DFT results

According to PET-MAD-S 1.6 (machine-learned potential), a substitutional Sn impurity at the Ge site (Sn(Ge)) in tetragonal SrAuCuGe₂ [I4̄m2] (1 out of 10) has an energy of substitution of 0.06 eV. At the r2SCAN+D3(BJ) level, a 2D slab of monoclinic Hf₂ZrS₄Te₂ [C2/m] (2-layer) shows a cleavage energy of 0.32 J/m2. According to optB88-vdW, a neutral missing Zn atom (v(Zn)) (next to 12 Zn) in orthorhombic HfAgZn₁₄ [Amm2] (32-atom host supercell) has a mean density of states in a window of roughly ±0.4 eV centred on EF of 0.324 states/eV per atom. According to LAK, La2Pd4Ge3As [P4mm] has a mean density of states in a window of roughly ±0.4 eV centred on EF of 0.464 states/eV per atom. According to HISS, WZ GaAs has a calculated widest DOS gap near the Fermi level EF of 1.730 eV and a calculated energy separation between the highest filled and lowest empty states of 1.730 eV. As measured, GaAs (phase not stated) has a band gap of 1.43 eV (E0 gap). According to HSE06 hybrid DFT, In4BiSb3 [P-43m] (remark: doubtful: it includes the strain energy of another functional's geometry) has a mixing energy relative to InSb and InBi in the F4̄3m structure of 3.856 meV atom⁻¹. At the DFT-LDA level, a (010) slab of monoclinic PbCd₂Se₃ [C2/c] (6.2 Å thin film) shows a CBM depth below vacuum of 4.22 eV. According to r2SCAN+rVV10, a substitutional Mn impurity at the In site (Mn(In)) in tetragonal CuInTe₂ [I4̄2d] (x_Mn = 25%) (remark: doubtful: the moment doesn't fit the electron count, so bands are partly filled on this k-mesh) has a total spin magnetic moment of the cell of 4.11 μ_B and a largest single-site spin moment (m_max) of 4.264 μ_B. At the HSE06 hybrid DFT level, a (112̄0) slab of rhombohedral BeCd₄SSe₄ [R3m] (8.2 Å thin film) shows a CBM depth below vacuum of 3.87 eV. According to HSE06 hybrid DFT, trigonal ordered Zr₀.₅Ti₀.₅N [P3̄m1] has a mean density of states in a window of roughly ±0.4 eV centred on EF of 0.301 states/eV per atom. According to PET-OMat-S (machine-learned potential), tetragonal AuSn₅P₄ [I4/mmm] has a ΔHf of -0.03 eV per atom. According to TM, a substitutional Ca impurity at the Te site (Ca(Te)) in β-TeO₃ (1 out of 8) has an energy of substitution of 2.96 eV.